According to HSE06@PBE, Ge5STe4 (space group Cm) has a calculated Eg (direct) of 0.672 eV.

According to DFT-PBEsol, the (11-20) surface of InGaP2 (space group P3m1) (4.0 Å film) has a valence band maximum below the vacuum level of 5.7 eV.

According to DFT-PBE, the (001) facet of cubic CdSe (space group Fm-3m) (t_film = 8.6 Å) has an electron work function of 5.1 eV.

At the DFT-PBE level, In substituting for Cd (next to 1 S and 3 Te) in Cd2Zn3S3Te2 (space group R3m) (16.7% In) shows an a-axis lattice constant of 4.188 Å, a lattice parameter c of 52.17 Å, an average distance from the dopant site to its 4 nearest neighbors of 2.767 Å and a change in average atomic volume of 0.935 %.

According to DFT-PBE, the (100) surface of PdAuSn8 (space group C222) (6.6 Å film) has a ⟨dNN⟩ of 2.798 Å, a separation of the film's two opposite outermost atomic planes of 4.418 Å and a minimum interatomic distance of 2.722 Å.

According to HSE06@PBE, tetragonal ordered AlSb0.5As0.5 (space group P-4m2) has a calculated band-gap energy of 1.3 eV.

At the DFT (r2SCAN) level, the (110) surface of Mg2AgZn (space group Fm-3m) (7.0 Å film) shows a N(E) within ~0.2 eV of EF of 0.380 states/eV per atom.

At the Stillinger-Weber (force field) level, Cd8S4TeSe3 (space group P3m1) shows a C44 of 31.27 GPa, a maximum zone-centre vibrational frequency of the computational cell of 359.0 cm⁻¹, a mixing energy relative to Cd2SSe and Cd2STe in the P3m1 structure of 2.480 meV per atom, a ν_VRH of 0.248, a longitudinal acoustic velocity (polycrystalline average) of 4.329 km/s and a transverse elastic wave velocity in the polycrystal of 2.505 km/s.

At the DFT-PBEsol level, the (11-20) surface of GaAlP2 (space group P3m1) (5.8 Å film) shows an electron affinity of 4.5 eV.

According to PET-OMAD-S (machine-learned potential), orthorhombic ordered PdGe0.5Si0.5 (space group Pmc21) has a softest optical mode frequency at q = 0 (negative if unstable) of 92.05 cm⁻¹.

According to DFT (LDA), iodine on the selenium site (I_Se) (site 4 of 4) in trigonal TaSSe (space group P3m1) (on 1 of 12 sublattice sites) (remark: doubtful) has a N(E) within ~0.4 eV of EF of 0.622 states/eV per atom.

According to WC, the (110) facet of cubic VNiSi (space group F-43m) (t_film = 3.9 Å) has a total magnetic moment per atom of 0.3 Bohr magnetons per atom.

According to DFT-PBEsol, orthorhombic CaPbTi2O6 (space group Pmm2) has an average volume per atom of 13 A^3/atom.

According to DFT (r2SCAN), SnGe2SiO8 (space group P-1) has a formation energy per atom of -2.0 eV/atom.

According to MACE-MPA-0 (machine-learned potential), the (110) facet of cubic PbGe (space group F-43m) (t_film = 11.4 Å) has a surface formation energy of 0.4 J/m².

According to DFT-PBE, a thin (110)-oriented layer of Nb (about 9 Å thick, with tantalum in place of the outermost niobium) has a ⟨dNN⟩ of 2.782 Å, a vertical height h between the lowest and highest atoms of 6.841 Å and a substituent–host NN distance in the slab of 2.782 Å.

According to DFT-PBE, gallium on the iron site (Ga_Fe) in cubic V6FeNi (space group Pm-3) (on 1 of 4 sublattice sites) has a N(E) within ~0.4 eV of EF of 1.137 states/eV per atom.

At the DFT (LDA) level, the neutral hydrogen interstitial (H_i) in tetragonal B2PAs (space group P-4m2) (32 atoms per supercell) (remark: doubtful: the moment doesn't fit the electron count, so bands are partly filled on this k-mesh) shows a net spin magnetisation per cell of 0.892 μ_B and a highest spin moment of any atom of 0.412 μ_B.

According to DFT-PBE, a neutral missing tungsten atom (v_W) (site 3 of 3) in orthorhombic ordered W0.75Mo0.25Se2 (space group Pmm2) (24 atoms per supercell) (remark: doubtful: the moment doesn't fit the electron count, so bands are partly filled on this k-mesh) has a calculated HOMO-LUMO gap of 0.000 eV.

According to DFT-PBEsol, hafnium on the vanadium site (Hf_V) in rhombohedral TiVO3 (space group R-3) (on 1 of 8 sublattice sites) has a calculated HOMO-LUMO gap of 0.000 eV.

At the PET-MAD-S 1.6+D3(BJ) (machine-learned potential) level, an ultrathin sheet of monoclinic MoSTe (space group Cm) (number of layers: 1) shows a formation energy per atom of -0.6 eV/atom.

At the DFT-PBEsol level, orthorhombic Ag4SeSO8 (space group F222) shows a calculated band-gap energy of 0.5 eV.

According to DFT-PBEsol, the (110) facet of tetragonal RuFe2Pd (space group P4/mmm) (t_film = 6.3 Å) (remark: not the ground state) has a total magnetic moment per atom of 1.8 Bohr magnetons per atom.

At the SevenNet-0 (machine-learned potential) level, Sb substituting for Se (site 1 of 2) in W3MoS4Se4 (space group Pmm2) (1 in 8) (remark: doubtful: it includes the strain energy of another functional's geometry) shows a substitution energy E_sub of 1.0 eV.